Computed values

We ran DFT-r2SCAN on an O atom (bonded to 1 Ga and 2 Zn at 1.82 to 1.95 Å) (the 2nd highest in coupling of 3 such) in a-GaZnO (Ga:Zn = 1:1) (undefected host, quenched structure no. 5) (remark: such values missed their lab check; a learned potential made the glass) and found that its ¹⁷O C_Q is 4.46 MHz and its EFG asymmetry parameter η is 0.54.
We ran HSE06 on r²SCAN geometries on an O atom (bonded to 4 In; to 3 In without the defect; 3.15 Å from the defect) at an O vacancy (charge +2; the missing O was bonded to 3 In; nearest metals In at 2.3 Å, In at 2.4 Å, In at 2.8 Å, In at 3.6 Å and In at 3.6 Å) in amorphous multicomponent oxide with In, Ga and Zn cations in a mole ratio of 4:1:1 (remark: such values missed their lab check; a learned potential made the glass; includes a lasting rearrangement of the glass; the sign means little, as η is near 1) and found that its ¹⁷O C_Q is 2.98 MHz.
We ran r²SCAN molecular dynamics on the recoil ejection of SiCl from the surface of Cl-terminated Si(100)-(2×1) (one Cl per dimer atom) (whole-group kick to SiCl, θ = 25° from the outward normal, φ random over open azimuths, E$_{recoil}$ = 9.442 eV, 3 Si-Si bonds to the surface, Si 1.94 Å below the top atom, A = 1.18 nm², T = 0 K, one run) and found that its force on the SiCl group directed back towards the surface at 11.48 fs is 3.58 eV/Å, its force on the SiCl group directed back towards the surface at 24.11 fs is 4.49 eV/Å, its force on the SiCl group directed back towards the surface at 39.02 fs is 2.82 eV/Å, its force on the SiCl group directed back towards the surface at 58.67 fs is 1.37 eV/Å, its force on the SiCl group directed back towards the surface at 83.4 fs is 0.83 eV/Å and its force on the SiCl group directed back towards the surface at 111.89 fs is 0.36 eV/Å.
We ran DFT-r2SCAN on an O atom (bonded to 2 In, 1 Ga and 1 Zn; 3.44 Å from the defect) at interstitial H (charge -1; as a hydroxyl; nearest metals Zn at 2.4 Å, Zn at 2.4 Å, Zn at 2.4 Å, Ga at 2.6 Å and In at 2.7 Å) in amorphous multicomponent oxide with In, Ga and Zn cations in a mole ratio of 5:1:6 (remark: not checked against measurements; a learned potential made the glass; it may ionize in a larger cell; metals trap two of the electrons, and in HSE06 such forms are almost never as stable as charge +1; includes a lasting rearrangement of the glass; without the cell's charged background, about 0.2 eV higher per unit of positive charge; with the core hole its sign may differ) and found that its initial-state chemical shift of the O 1s binding energy from its mean in the defect-free film is -0.12 eV and its initial-state oxygen 1s core-electron binding energy minus that of the same atom without the defect is -0.20 eV.
We ran r²SCAN+rVV10 on a top Zr atom (originally bonded to 6 F) carrying 2 CO on amorphous ZrF4 (1.39 nm² cell) (remark: one site of one small amorphous model) and found that its Bader charge of the Zr atom is 2.86 e, its Σq_Bader over the ligands is 0.12 e, its Δz of the Zr atom (positive outward) is 0.06 angstrom, its shortest bond length between the Zr atom and the surface is 2.04 angstrom and its number of unbroken bonds between the Zr atom and the surface is 5.
We ran r²SCAN+rVV10 on the etch step (*Ge)(*GeH)2Ge• + CH3Cl(g) → (*Ge)(*GeH)2GeCl + CH3(g) (the dangling bond taking Cl from CH3Cl) on H/Ge(110) at a coverage of one H on every top-layer Ge atom (1.36 nm² supercell) (remark: its k-points omit Γ, so the gap may be too wide) and found that its vacuum-referenced highest occupied eigenvalue of the slab prior to the step is -4.88 eV, its E$_{LUMO}$ − E$_{vac}$ of the slab before reaction is -4.07 eV and its E$_{HOMO}$ of the reacted slab (E$_{vac}$ = 0, any gas product removed) is -5.20 eV.
When B diffusion along the Σ3 (110) twist grain boundary in bcc W is calculated with DFT-PBEsol (remark: the same calculation in r2SCAN missed its lab check), the E$_{a}$ along [1$\bar{1}$2], with any defect formation energy included is 1.95 eV, the E$_{a}$ along [1$\bar{1}$$\bar{1}$], with any defect formation energy included is 2.50 eV, the activation energy in the easiest direction minus the bulk value is 0.35 eV and the segregation-corrected activation energy difference, Q$_{gb}$ + E$_{seg}$ − Q$_{bulk}$ (easiest direction) is -1.23 eV.
When BCl$_{3}$ adsorbed on bare tetragonal SrTiO$_{3}$(001) with TiO$_{2}$ termination (undissociated, 0.83 molecules/nm²) is calculated with rev-vdW-DF2//r²SCAN+rVV10 (remark: not checked against measurements; the real surface's reconstruction is left out), the adsorption energy E$_{ads}$ (negative = exothermic) is -2.25 eV.
When halite-structure MgO with 2 Zr plus 4 Li on the Mg sublattice, 16 formula units per cell (lowest-energy ordering found, stress-free, C2/m symmetry, pseudocubic a ≤ b ≤ c, single-domain clamped crystal at 0 K) is calculated with r²SCAN+rVV10 with PBEsol's Born charges and ε∞ (remark: not checked against measurements; r2SCAN+rVV10 misses the rise in permittivity seen in real (Be,Mg)O films), the dielectric constant along a between fields of ±1 MV/cm is 13.4, the field-induced polarization along a at 1 MV/cm is 1.10 μC/cm2 and the stored energy density at 1 MV/cm along a is 0.54 J/cm³.
We ran HSE06 on r²SCAN+rVV10 geometries on Ca-Ti co-doped h-BN-like AlN (8.33% Ca, 8.33% Ti of cation sites), constrained to be planar (Al$_{40}$Ca$_{4}$Ti$_{4}$N$_{48}$ SQS supercell, one configuration, coherent with wurtzite (0001) at 0% biaxial strain) (remark: this method missed its lab check) and found that its calculated energy band gap (counting any defect levels) is 2.15 eV.
We ran DFT-HSE06 on a pair made of a substitutional Sc impurity at the Si site and a substitutional vanadium impurity at the Si site in 4H-SiC (4H polytype, charge -1, spin 1/2, on the quasi-cubic site of Si and the quasi-cubic site of Si, about C1 symmetry, nucleus: Si with 4 C at 1.87 to 1.90 Å, 3.05 Å from the atom with the most spin, mean of 2 alike) (remark: the isotropic part lacks core polarization) and found that its ²⁹Si A-tensor principal component of least magnitude is -27.1 MHz, its middle principal silicon-29 HFC value by magnitude is -27.5 MHz and its silicon-29 hyperfine interaction along the principal axis of strongest coupling is -32.0 MHz.
We ran rev-vdW-DF2 on the sublimation 1/2 Ga2(C3H7S)6(s) → GaC9H21S3(g) (C3H7S has SMILES CC(C)[S-]) (molecular crystal, space group P-1, 1 formula unit per primitive cell, hypothetical packing copied from the Al analogue, an ordered model of a disordered crystal) (remark: this method missed its lab check on differences between like compounds; probably too high, as the crystal has no thermal expansion or disorder) and found that its ΔS$_{sub}$(298 K, 1 bar) is 260 J/(mol K).